Computed values

The (010) face of GeSi2N4 (P2_1/m) (4.4-Å-thick slab) was studied in r2SCAN (remark: doubtful: it includes the strain energy of another functional's geometry), where its surface energy γ equals 2.9 J/m². The (110) face of Heusler LiPd2Ge (6.4-Å-thick slab) was studied in r2SCAN, where its surface energy γ equals 0.9 J/m².